Calculated properties

YSc₃AlN₅ in Cm by PBEsol -> mean distance from the Al site to its 6 nearest neighbours 2.177 Å
ScAlN₂ in C2 by PBE -> mean distance from the Al site to its 6 nearest neighbours 2.120 Å
AlLuTa₂O₈ in P2 by PBE -> mean distance from the Al site to its 6 nearest neighbours 1.982 Å
Al₂GeSiO₇ in Cm by PBEsol -> mean distance from the Al site to its 6 nearest neighbours 2.051 Å
Sc₄Al₃N₇ in Cm by PBEsol -> mean distance from the Al site to its 6 nearest neighbours 2.123 Å
AlSc₂GaN₄ in C2/m by PBEsol -> mean distance from the Al site to its 6 nearest neighbours 2.095 Å
Al2TaNbSe8 in C2/m by LDA -> mean distance from the Al site to its 6 nearest neighbours 2.520 Å
YAlGa2N4 in Cm by PBE -> mean distance from the Al site to its 6 nearest neighbours 2.125 Å
Al₂InN₃ in C2/m by PBEsol -> mean distance from the Al site to its 6 nearest neighbours 2.114 Å
YAl₂Cu₃O₆ in C2/m by PBEsol -> mean distance from the Al site to its 6 nearest neighbours 1.938 Å
WAl₃N₄ in P2/m by PBE -> mean distance from the Al site to its 6 nearest neighbours 2.071 Å
Cu4In3AlO8 in P2/m by PBEsol -> mean distance from the Al site to its 6 nearest neighbours 1.985 Å